A Ga-for-Zr substitution neighboring a Ta-for-Zr substitution in monoclinic ZrO2 (charge +1, spin 1/2, about C1 symmetry, nucleus: Ta with 7 O at 1.95 to 2.26 Å, part of the defect, 4.1 Å from the atom with the most spin) was studied in PBEsol on HSE06 geometries (remark: a lower, rearranged state exists), where its atomic spin population (Voronoi partitioning) equals -0.001 electrons. Within HSE06, Mn on Ga's site next to P on N's site in wurtzite GaN (P63mc) (charge 0, spin 2, about C3v symmetry, nucleus: Ga with 4 N at 1.93 to 1.98 Å, 2.86 Å from the atom with the most spin, mean of 3 alike) is found to have an atomic spin population (Voronoi partitioning) of 0.003 electrons, a s-projected spin magnetization within the atom's PAW sphere of 0.001 electrons, a site-projected net spin of p character (PAW sphere) of -0.001 electrons and a d-projected spin magnetization within the atom's PAW sphere of 0.002 electrons. Within r2SCAN on HSE06 geometries, a Te-for-P substitution neighboring a Ga vacancy in GaP (charge -1, spin 1/2, about Cs symmetry, nucleus: Ga with 4 P at 2.33 to 2.39 Å, 5.88 Å from the atom with the most spin, mean of 2 alike) is found to have an atomic spin population (Voronoi partitioning) of 0.010 electrons. A Mn-for-Si substitution in zinc-blende Si0.5Ge0.5 (an ordered alloy, charge +1, spin 1, about Td symmetry, nucleus: Si with 4 Ge at 2.40 Å, 7.86 Å from the atom with the most spin, mean of 12 alike) was studied in PBEsol on HSE06 geometries (remark: may be spin-contaminated), where its atomic spin population (Voronoi partitioning) equals -0.009 electrons. Within HSE06, a Si-for-B substitution neighboring a B vacancy in BN (F-43m, No. 216) (charge +1, spin 3/2, about Cs symmetry, nucleus: Si with 4 N at 1.65 to 1.71 Å, part of the defect, 4.03 Å from the atom with the most spin) is found to have an atomic spin population (Voronoi partitioning) of 0.002 electrons, a s-projected spin magnetization within the atom's PAW sphere of -0.001 electrons, a site-projected net spin of p character (PAW sphere) of -0.002 electrons and a d-projected spin magnetization within the atom's PAW sphere of 0.005 electrons. A Pt-for-In substitution in InP (charge +1, spin 1, about Cs symmetry, nucleus: P with 1 Pt at 2.35 Å and 3 In at 2.59 to 2.63 Å, 2.35 Å from the atom with the most spin, mean of 2 alike) was studied in PBEsol on HSE06 geometries (remark: the ground state is unsure), where its atomic spin population (Voronoi partitioning) equals 0.179 electrons. Within DD-PBE0 on HSE06 geometries, Si on Hf's site next to Si on Hf's site in HfSiO4 (I41/amd) (charge +3, spin 3/2, about C1 symmetry, nucleus: Si with 4 O at 1.60 to 1.71 Å, part of the defect, 7.06 Å from the atom with the most spin) is found to have an atomic spin population (Voronoi partitioning) of 0.000 electrons. A Si-for-Hf substitution neighboring a Sr-for-Hf substitution in m-HfO2 (charge -1, spin 1/2, about C1 symmetry, nucleus: Hf with 7 O at 2.05 to 2.23 Å, 2.16 Å from the atom with the most spin) was studied in HSE06 (remark: this charge is never the stable one), where its atomic spin population (Voronoi partitioning) equals -0.005 electrons and its d-projected spin magnetization within the atom's PAW sphere equals -0.005 electrons. A W-for-Hf substitution neighboring an O vacancy in ordered Hf0.5Zr0.5O2 (Pc, No. 7) (polar orthorhombic phase, Hf and Zr in alternate (001) planes, charge -1, spin 1/2, on the O site with 1 Hf and 2 Zr at a mean 2.11 Å, about C1 symmetry, nucleus: Hf with 7 O at 2.04 to 2.25 Å, 3.43 Å from the atom with the most spin) was studied in r2SCAN on HSE06 geometries (remark: this charge is never the stable one; the ground state is unsure), where its atomic spin population (Voronoi partitioning) equals 0.003 electrons. An Al vacancy neighboring H in an interstitial position in theta-Al2O3 (charge -1, spin 1/2, on the Al site with 4 O at a mean 1.77 Å, about Cs symmetry, nucleus: Al with 4 O at 1.73 to 1.79 Å, 3.19 Å from the atom with the most spin) was studied in PBEsol on HSE06 geometries, where its atomic spin population (Voronoi partitioning) equals -0.001 electrons. Within HSE06, a P-for-Si substitution neighboring a Si vacancy in 3C-SiC (F-43m, No. 216) (3C polytype, charge -1, spin 1, about Cs symmetry, nucleus: Si with 4 C at 1.83 to 1.91 Å, 3.66 Å from the atom with the most spin, mean of 2 alike) is found to have an atomic spin population (Voronoi partitioning) of 0.009 electrons, a s-projected spin magnetization within the atom's PAW sphere of -0.002 electrons, a site-projected net spin of p character (PAW sphere) of -0.005 electrons and a d-projected spin magnetization within the atom's PAW sphere of 0.009 electrons. A Hf-for-Si substitution neighboring an O-for-N substitution in beta-Si3N4 (P6_3/m, No. 176) (charge 0, spin 1/2, on the N site with 3 Si at a mean 1.73 Å, about Cs symmetry, nucleus: Si with 4 N at 1.73 to 1.74 Å, 4.64 Å from the atom with the most spin) was studied in DD-PBE0 on HSE06 geometries (remark: this charge is never the stable one), where its atomic spin population (Voronoi partitioning) equals 0.013 electrons.